crystal & symmetry & case & method & result \\
\hline
TaPt & Pmma & (100) surface, 16.1 Å film & HSE06 hybrid DFT & density of states within about 0.2 eV of the Fermi energy 0.478 states/eV per atom \\
AlCa2Si & Amm2 & - & DFT (PBEsol) & lowest q = 0 optical phonon frequency ν_opt (minus sign if imaginary) 150.5 cm⁻¹ \\